When V_O–N complex near the a-Al2O3/a-InGa3Zn2O8 interface (1.1 Å into the a-InGa3Zn2O8 from interface 1) is calculated with TASK (remark: one site in one model; a metastable level in HSE06; includes a wider rearrangement of the stack; the same calculation in HSE06 missed its lab check), the ε(+3/+2) − E_VBM, a-InGa3Zn2O8 is 1.48 eV, the ε(+2/+1) − E_VBM, a-InGa3Zn2O8 is 1.43 eV and the ε(+1/0) − E_VBM, a-InGa3Zn2O8 is 1.15 eV.